Formula; Case; Method; Remark; Result
H3PO4-assisted hydrolysis of the Si–O bond at Si(OH)2-O in ring Si(OH)2O(SiH2O)2, a cluster model of strained SiO2, in aqueous solution; 3 additional explicit H₂O, etchant at 1 mol L⁻¹, associative reaction path; LC-ωPBE-D3(BJ)/SMD//B3LYP-D4; this method missed its lab check; "ΔG(separated reactants → reactant complex) at 25 °C 17.3 kJ mol⁻¹; free energy of intermediate 1 (adduct) at 25 °C with respect to the separated reactants 53.3 kJ mol⁻¹"
Si-C bond-breaking step in the aqueous etch of Si(OH)2F-CH3 (low-k organosilicate glass cluster model) by two HF; extra explicit H2O: 3, etchant: 1 mol/L, preassociated, mechanism: associative; ωB97M-V/C-PCM//B3LYP-D4; this method missed its lab check; "ΔG(separated reactants → reactant complex) at 25 °C 21.5 kJ mol⁻¹; relative Gibbs energy of TS1 (Si-F formation, 25 °C, separated reactants taken as zero) 64.4 kJ mol⁻¹; free energy of intermediate 1 (adduct) at 25 °C with respect to the separated reactants 47.5 kJ mol⁻¹; ΔG‡ of TS2 measured from the separated reactants at 25 °C (Si–F formation with 2 H transfers) 103.7 kJ mol⁻¹; relative free energy at 25 °C of the adduct formed as the second intermediate, with the sum of the isolated reactants set to zero 30.5 kJ mol⁻¹; ΔG of TS3 relative to separated reactants (Si–C bond breaking, H transfer, 25 °C) 143.9 kJ mol⁻¹"
the aqueous cleavage of the Si-C bond of Si(OSiH3)(OH)2-CH3 (a cluster model of a low-k organosilicate) by two HF; 3 further explicit waters, etchant at 1 mol/L, its parts already together, associative path; ωB97M-V/C-PCM//B3LYP-D4; this method missed its lab check; "ΔG(separated reactants → reactant complex) at 25 °C 23.0 kJ mol⁻¹; Gibbs free energy of the first transition state (Si-F bond formation and 2 H transfers) relative to the separated reactants at 25 °C 83.7 kJ mol⁻¹; Gibbs free energy change for forming the intermediate adduct from the separated reactants at 25 °C 60.4 kJ mol⁻¹; free energy of the second transition state (Si–C bond breaking, 2 hydrogen transfers) with respect to the isolated reactants at 25 °C 180.1 kJ mol⁻¹; Gibbs energy ΔG of the post-reactive complex relative to the reactants at infinite separation (25 °C) -85.5 kJ mol⁻¹"
the aqueous cleavage of the Ti-O bond of TiF3-OTi(OH)3 (a cluster model of TiO2) by HF; 3 further explicit waters, etchant at 1 mol/L, a path on which the metal first binds the new group; ωB97M-V/C-PCM//B3LYP-D4; "this method missed its lab check; includes the metal's uptake of water; the metal may hold too few waters; forms with a further bridge, which can be much lower, were left out"; "ΔG(separated reactants → reactant complex) at 25 °C -51.8 kJ mol⁻¹; ΔG‡(TS1) vs. separated reactants (Ti–F formation + H transfer, 25 °C) -18.1 kJ mol⁻¹; ΔG for forming the first intermediate, with the bond unbroken and a new non-water ligand on the metal, from the separate reactants at 25 °C -84.9 kJ mol⁻¹; Gibbs free energy change from the isolated reactants to the second transition state (hydrogen transfer) at 25 °C -36.7 kJ mol⁻¹; second-intermediate free energy referenced to the free reactants (bond not yet broken, entering group other than water bonded to the metal, 25 °C) -61.0 kJ mol⁻¹; Gibbs energy ΔG of the Ti–O bond-breaking transition state TS3 at 25 °C referenced to infinitely separated reactants -33.6 kJ mol⁻¹"
H3PO4-induced splitting of GeH(SiH3)2-OH (SiGe model cluster) at its Ge–O bond under aqueous conditions; 3 additional explicit H₂O, etchant at 1 mol L⁻¹, associative reaction path; r²SCAN-D4/SMD//B3LYP-D4; this method missed its lab check; "ΔG(separated reactants → reactant complex) at 25 °C 12.0 kJ mol⁻¹; ΔG‡(TS1) vs. separated reactants (Ge–O formation + H transfer, 25 °C) 39.3 kJ mol⁻¹; Gibbs free energy change for forming the intermediate adduct from the separated reactants at 25 °C 14.5 kJ mol⁻¹; Gibbs energy ΔG of the post-reactive complex relative to the reactants at infinite separation (25 °C) -4.3 kJ mol⁻¹"
F⁻-mediated splitting of Ge(OH)3-OGe(OH)3 (GeO2 model cluster) at its Ge–O bond under aqueous conditions; 6 additional explicit H₂O, etchant at 1 mol L⁻¹, associative reaction path; r²SCAN-D4/SMD//B3LYP-D4; this method missed its lab check; "ΔG(separated reactants → reactant complex) at 25 °C -17.5 kJ mol⁻¹; relative Gibbs energy of TS1 (Ge-F formation, 25 °C, separated reactants taken as zero) -1.4 kJ mol⁻¹; Gibbs free energy change for forming the intermediate adduct from the separated reactants at 25 °C -27.0 kJ mol⁻¹; ΔG‡(TS2) with respect to the separated reactants for Ge–O bond scission at 25 °C 21.1 kJ mol⁻¹; Gibbs energy ΔG of the post-reactive complex relative to the reactants at infinite separation (25 °C) -12.3 kJ mol⁻¹"
aqueous-phase Si–Si bond scission by water (aided by NH3) in the SiH(OH)2-SiH3 cluster model of Si; 3 additional explicit H₂O, etchant at 1 mol L⁻¹, associative reaction path; DLPNO-CCSD(T)/CBS//B3LYP-D4 plus ωB97M-V/SMD solvation; this method missed its lab check; "ΔG(separated reactants → reactant complex) at 25 °C 19.0 kJ mol⁻¹; free energy of intermediate 1 (adduct) at 25 °C with respect to the separated reactants 60.3 kJ mol⁻¹; relative free energy at 25 °C of the adduct formed as the second intermediate, with the sum of the isolated reactants set to zero 51.6 kJ mol⁻¹; free energy of the third TS referenced to infinitely separated reactants (Si–Si breaks) at 25 °C 59.0 kJ mol⁻¹; relative Gibbs energy of IM3 at 25 °C (bond broken, new group bound to the center, separated reactants = 0) 24.8 kJ mol⁻¹; fourth transition-state free energy with respect to infinitely separated reactants (hydrogen transfer, 25 °C) 29.9 kJ mol⁻¹"
cleavage of the Si-N bond in SiF3-NHSiH3 (a Si3N4 model cluster) by aqueous F⁻; 4 additional explicit H₂O, etchant at 1 mol L⁻¹, associative reaction path; LC-ωPBE-D3(BJ)/SMD//B3LYP-D4; this method missed its lab check; "ΔG(separated reactants → reactant complex) at 25 °C 18.1 kJ mol⁻¹; relative Gibbs energy of TS1 (Si-F formation, 25 °C, separated reactants taken as zero) 23.9 kJ mol⁻¹; free energy of intermediate 1 (adduct) at 25 °C with respect to the separated reactants -30.3 kJ mol⁻¹; ΔG(separated reactants → transition state 2) for forming the Si–O bond at 25 °C 5.2 kJ mol⁻¹; relative free energy at 25 °C of the adduct formed as the second intermediate, with the sum of the isolated reactants set to zero -2.2 kJ mol⁻¹; TS3 Gibbs energy vs. free reactants (2 H transfers, 25 °C) 8.9 kJ mol⁻¹"
aqueous oxidation of the Ge-Ge bond of Ge(OGeH3)2(GeH3)-GeH3 (a cluster model of germanium under its native oxide) by H2O2; with 3 extra water molecules treated explicitly, 1 mol L⁻¹ etchant, oxidation via a multistep mechanism; r²SCAN-D4/SMD//B3LYP-D4; this method missed its lab check; "ΔG(separated reactants → reactant complex) at 25 °C 13.1 kJ mol⁻¹; Gibbs free energy change for forming the intermediate adduct from the separated reactants at 25 °C 67.4 kJ mol⁻¹; Gibbs free energy of TS2 (Ge–O bond formation, Ge–Ge and O–O bond cleavage) relative to the separated reactants at 25 °C 88.2 kJ mol⁻¹; Gibbs energy ΔG of the post-reactive complex relative to the reactants at infinite separation (25 °C) -364.1 kJ mol⁻¹"
the aqueous cleavage of the Ge-O bond of GeF3-OSi(OH)3 (a cluster model of a silicate of Ge) by F⁻; 3 further explicit waters, etchant at 1 mol/L, associative path; ωB97M-V/SMD//B3LYP-D4; this method missed its lab check; "ΔG(separated reactants → reactant complex) at 25 °C 12.8 kJ mol⁻¹; free energy of intermediate 1 (adduct) at 25 °C with respect to the separated reactants -78.6 kJ mol⁻¹; ΔG(separated reactants → transition state 2) for forming the Ge–O bond at 25 °C -60.6 kJ mol⁻¹; relative free energy at 25 °C of the adduct formed as the second intermediate, with the sum of the isolated reactants set to zero -92.8 kJ mol⁻¹; TS3 Gibbs energy vs. free reactants (2 H transfers, 25 °C) -57.8 kJ mol⁻¹; ΔG(separated reactants → adduct IM3) at 25 °C -72.6 kJ mol⁻¹"
SiON wet-etch step in which H3PO4 and H3O⁺ jointly cleave the Si-N bond of the model cluster Si(OSiH3)(NH2)2-NHSiH3 in water; extra explicit H2O: 3, etchant: 1 mol/L, preassociated, mechanism: associative; ωB97M-V/SMD//B3LYP-D4; this method missed its lab check; "ΔG(separated reactants → reactant complex) at 25 °C -9.6 kJ mol⁻¹; relative Gibbs energy of TS1 (Si-O formation, 25 °C, separated reactants taken as zero) -5.6 kJ mol⁻¹; free energy of intermediate 1 (adduct) at 25 °C with respect to the separated reactants -71.5 kJ mol⁻¹; ΔG(separated reactants → transition state 2) for forming the Si–O bond at 25 °C -37.4 kJ mol⁻¹; relative free energy at 25 °C of the adduct formed as the second intermediate, with the sum of the isolated reactants set to zero -65.8 kJ mol⁻¹; free energy of the H-transfer transition state TS3 relative to the isolated reactants at 25 °C -60.1 kJ mol⁻¹"
F⁻-mediated splitting of Hf(OH)3-OHf(OH)3 (HfO2 model cluster) at its Hf–O bond under aqueous conditions; 2 additional explicit water molecules, 1 M etchant, pathway in which the metal first binds the incoming group; ωB97M-V/C-PCM//B3LYP-D4; "this method missed its lab check; includes the metal's uptake of water; the metal may hold too few waters; forms with a further bridge, which can be much lower, were left out"; "ΔG(separated reactants → reactant complex) at 25 °C -84.3 kJ mol⁻¹; relative Gibbs energy of TS1 (Hf-F formation, 25 °C, separated reactants taken as zero) -74.3 kJ mol⁻¹; ΔG for forming the first intermediate, with the bond unbroken and a new non-water ligand on the metal, from the separate reactants at 25 °C -158.7 kJ mol⁻¹; Gibbs free energy change from the isolated reactants to the second transition state (hydrogen transfer) at 25 °C -104.4 kJ mol⁻¹; second-intermediate free energy referenced to the free reactants (bond not yet broken, entering group other than water bonded to the metal, 25 °C) -164.5 kJ mol⁻¹; relative Gibbs energy of TS3 (Hf-O scission and H transfer, 25 °C, separated reactants = 0) -100.3 kJ mol⁻¹"
H3PO4-induced splitting of TaO(OH)2-OTaO(OH)2 (Ta2O5 model cluster) at its Ta–O bond under aqueous conditions; 6 additional explicit water molecules, 1 M etchant, pathway in which the metal first binds the incoming group; r²SCAN-D4/SMD//B3LYP-D4; "this method missed its lab check; includes the metal's uptake of water; the metal may hold too few waters; forms with a further bridge, which can be much lower, were left out"; "ΔG(separated reactants → reactant complex) at 25 °C -116.9 kJ mol⁻¹; relative Gibbs energy of TS1 (Ta-O formation, 25 °C, separated reactants taken as zero) -76.8 kJ mol⁻¹; ΔG for forming the first intermediate, with the bond unbroken and a new non-water ligand on the metal, from the separate reactants at 25 °C -137.2 kJ mol⁻¹; second-intermediate free energy referenced to the free reactants (bond not yet broken, entering group other than water bonded to the metal, 25 °C) -104.6 kJ mol⁻¹; G(INT3) − G(separated reactants) at 25 °C with the bond intact and a new non-water group bound to the metal -85.1 kJ mol⁻¹; fourth transition-state free energy with respect to infinitely separated reactants (tantalum–oxygen bond cleavage, 25 °C) -72.8 kJ mol⁻¹"
cleavage of Si(SiH3)F2-H at the Si-H bond by OH⁻ in the presence of N(CH3)4⁺ in aqueous solution, as a model of silicon; extra explicit H2O: 3, etchant: 1 mol/L, preassociated, mechanism: associative; LC-ωPBE-D3(BJ)/SMD//B3LYP-D4; this method missed its lab check; "ΔG(separated reactants → reactant complex) at 25 °C 27.7 kJ mol⁻¹; free energy of intermediate 1 (adduct) at 25 °C with respect to the separated reactants -60.9 kJ mol⁻¹; relative Gibbs energy ΔG of INT2 (bond cleaved, incoming group bound to the central atom, 25 °C, separated reactants as zero) 7.8 kJ mol⁻¹; Gibbs energy ΔG of the post-reactive complex relative to the reactants at infinite separation (25 °C) -142.1 kJ mol⁻¹"
Si–O bond cleavage in Si(OSiH3)2(OH)-OH (SiO2 cluster model) by HF with HCl in aqueous solution; extra explicit H2O: 3, etchant: 1 mol/L, preassociated, mechanism: associative; ωB97M-V/SMD//B3LYP-D4; this method missed its lab check; "ΔG(separated reactants → reactant complex) at 25 °C 21.0 kJ mol⁻¹; Gibbs free energy of the first transition state (Si-F bond formation and 3 H transfers) relative to the separated reactants at 25 °C 57.4 kJ mol⁻¹; Gibbs free energy change for forming the intermediate adduct from the separated reactants at 25 °C 18.9 kJ mol⁻¹; ΔG‡(TS2) with respect to the separated reactants for Si–O bond scission at 25 °C 28.4 kJ mol⁻¹; Gibbs energy ΔG of the post-reactive complex relative to the reactants at infinite separation (25 °C) -3.8 kJ mol⁻¹"
aqueous-phase oxidation of SiH(SiH3)F-SiH3 (a model cluster for silicon) by ClO⁻ at the Si-Si bond; with 3 extra water molecules treated explicitly, 1 mol L⁻¹ etchant, oxidation via a multistep mechanism; ωB97M-V/SMD//B3LYP-D4; this method missed its lab check; "ΔG(separated reactants → reactant complex) at 25 °C 19.4 kJ mol⁻¹; Gibbs free energy change for forming the intermediate adduct from the separated reactants at 25 °C -5.3 kJ mol⁻¹; Gibbs energy of the second transition state relative to the separated reactants (Si-O forms, Si-Si breaks and O-Cl breaks, 25 °C) 33.2 kJ/mol; Gibbs energy ΔG of the post-reactive complex relative to the reactants at infinite separation (25 °C) -494.4 kJ mol⁻¹"
cleavage of the Si-O bond of SiH(SiH3)2-OH, a cluster model of silicon, by H₂O in aqueous solution; 3 additional explicit water molecules, pure water, associative mechanism; ωB97M-V/SMD//B3LYP-D4; this method missed its lab check; "ΔG(separated reactants → reactant complex) at 25 °C 12.8 kJ mol⁻¹; free energy of intermediate 1 (adduct) at 25 °C with respect to the separated reactants 95.8 kJ mol⁻¹; relative free energy at 25 °C of the adduct formed as the second intermediate, with the sum of the isolated reactants set to zero 83.9 kJ mol⁻¹; Gibbs energy ΔG of the Si–O bond-breaking transition state TS3 at 25 °C referenced to infinitely separated reactants 86.1 kJ mol⁻¹; Gibbs energy ΔG of the post-reactive complex relative to the reactants at infinite separation (25 °C) 12.9 kJ mol⁻¹"
H3PO4-induced splitting of Ge(OH)3-OGe(OH)3 (GeO2 model cluster) at its Ge–O bond under aqueous conditions; 4 additional explicit H₂O, etchant at 1 mol L⁻¹, associative reaction path; ωB97M-V/SMD//B3LYP-D4; this method missed its lab check; "ΔG(separated reactants → reactant complex) at 25 °C 9.4 kJ mol⁻¹; relative Gibbs energy of TS1 (Ge-O formation, 25 °C, separated reactants taken as zero) 34.2 kJ mol⁻¹; free energy of intermediate 1 (adduct) at 25 °C with respect to the separated reactants 18.4 kJ mol⁻¹; Gibbs free energy change from the isolated reactants to the second transition state (hydrogen transfer) at 25 °C 29.2 kJ mol⁻¹; relative free energy at 25 °C of the adduct formed as the second intermediate, with the sum of the isolated reactants set to zero 23.9 kJ mol⁻¹; Gibbs energy ΔG of the Ge–O bond-breaking transition state TS3 at 25 °C referenced to infinitely separated reactants 26.2 kJ mol⁻¹"
aqueous cleavage of the In-O bond of In(OH)2(H2O)-OSn(OH)3 (a cluster model of an oxide of In, Ga, Zn or Sn, such as IGZO or ITO) by HF; 3 additional explicit water molecules, 1 M etchant, pathway in which the metal first binds the incoming group; LC-ωPBE-D3(BJ)/SMD//B3LYP-D4; "this method missed its lab check; includes the metal's uptake of water; the metal may hold too few waters; forms with a further bridge, which can be much lower, were left out"; "ΔG(separated reactants → reactant complex) at 25 °C -96.2 kJ mol⁻¹; Gibbs free energy of the first transition state (In-F bond formation and 2 H transfers) relative to the separated reactants at 25 °C -66.8 kJ mol⁻¹; G(intermediate) − G(separated reactants) at 25 °C (bond intact, new non-aqua ligand on the metal) -116.9 kJ mol⁻¹; ΔG‡(TS2) with respect to the separated reactants for In–O bond scission at 25 °C -73.3 kJ mol⁻¹"
splitting of Si(OH)3-OGe(OH)3 (model cluster for the oxide of SiGe) at its Si–O bond with H2PO4⁻ as the etchant in aqueous medium; 3 additional explicit H₂O, etchant at 1 mol L⁻¹, associative reaction path; r²SCAN-D4/SMD//B3LYP-D4; this method missed its lab check; "ΔG(separated reactants → reactant complex) at 25 °C -18.9 kJ mol⁻¹; relative Gibbs energy of TS1 (Si-O formation, 25 °C, separated reactants taken as zero) 19.4 kJ mol⁻¹; Gibbs free energy change for forming the intermediate adduct from the separated reactants at 25 °C 10.9 kJ mol⁻¹; Gibbs free energy ΔG at 25 °C of the second transition state, involving cleavage of the Si–O bond and 2 hydrogen transfers, referenced to infinitely separated reactants 38.1 kJ mol⁻¹; Gibbs energy ΔG of the post-reactive complex relative to the reactants at infinite separation (25 °C) -11.5 kJ mol⁻¹"
the aqueous cleavage of the Si-N bond of Si(NH2)2F-N(SiH3)2 (a cluster model of silicon nitride) by HO2⁻ (keeping its O-O bond); 3 further explicit waters, etchant at 1 mol/L, associative path; ωB97M-V/SMD//B3LYP-D4; this method missed its lab check; "ΔG(separated reactants → reactant complex) at 25 °C 16.2 kJ mol⁻¹; ΔG‡(TS1) vs. separated reactants (Si–O formation + H transfer, 25 °C) 37.1 kJ mol⁻¹; free energy of intermediate 1 (adduct) at 25 °C with respect to the separated reactants -10.4 kJ mol⁻¹; Gibbs free energy change from the isolated reactants to the second transition state (hydrogen transfer) at 25 °C 2.0 kJ mol⁻¹; relative free energy at 25 °C of the adduct formed as the second intermediate, with the sum of the isolated reactants set to zero -6.6 kJ mol⁻¹; G(TS3) − G(separated reactants) at 25 °C for forming the Si–O bond with 2 H transfers 36.8 kJ mol⁻¹"
Si-C scission in SiF3-CH2OH by H3O⁺-mediated hydrolysis in water, modelling a low-k film before or after plasma exposure; 3 additional explicit H₂O, etchant at 1 mol L⁻¹, associative reaction path; r²SCAN-D4/SMD//B3LYP-D4; "this method missed its lab check; probably too high, as the hydronium must stay beside the bond"; "ΔG(separated reactants → reactant complex) at 25 °C 26.6 kJ mol⁻¹; Gibbs free energy of the first transition state (Si-O bond formation and 2 H transfers) relative to the separated reactants at 25 °C 50.6 kJ mol⁻¹; Gibbs free energy change for forming the intermediate adduct from the separated reactants at 25 °C 32.1 kJ mol⁻¹; relative free energy of the second TS (reference: separated reactants), Si–O bond forming and Si–C bond breaking with transfer of H, 25 °C 145.2 kJ mol⁻¹; Gibbs energy ΔG of the post-reactive complex relative to the reactants at infinite separation (25 °C) -77.5 kJ mol⁻¹"
cleavage of the Si(OH)-Si backbond by OH⁻ in water at a corner of the H-capped Si10 cage model of Si(111); 3 additional explicit H₂O, etchant at 1 mol L⁻¹, associative reaction path; ωB97M-V/SMD//B3LYP-D4; this method missed its lab check; "ΔG(separated reactants → reactant complex) at 25 °C -18.1 kJ mol⁻¹; ΔG‡(TS1) vs. separated reactants (Si–O formation + H transfer, 25 °C) 39.6 kJ mol⁻¹; Gibbs free energy change for forming the intermediate adduct from the separated reactants at 25 °C 3.1 kJ mol⁻¹; G_rel(TS2) for Si-Si scission and H transfer (T = 25 °C, isolated reactants = 0) 25.3 kJ mol⁻¹; Gibbs energy ΔG of the post-reactive complex relative to the reactants at infinite separation (25 °C) -83.1 kJ mol⁻¹"
OH⁻-induced splitting of the Zr–N bond in the oxidized zirconium nitride surface model ZrF3-NH2 under aqueous conditions; 3 extra explicit H2O, [etchant] = 1 M, hydrolysis pathway; DLPNO-CCSD(T)/CBS//B3LYP-D4 plus ωB97M-V/SMD solvation; "this method missed its lab check; includes the metal's uptake of water; the metal may hold too few waters"; "ΔG(separated reactants → reactant complex) at 25 °C -195.2 kJ mol⁻¹; ΔG(separated reactants → TS) at 25 °C for Zr–N rupture -144.0 kJ mol⁻¹; Gibbs energy ΔG of the post-reactive complex relative to the reactants at infinite separation (25 °C) -180.1 kJ mol⁻¹"